Simulation summary

Task: estimate the LC-ωPBE result for NaAlMo₂O₈ (P3̄m1).
Answer: bulk modulus 54 GPa

Q: What does DFT-HSE06 give for Lu₂N (R3̄m)?
A: The bulk modulus is 98 GPa.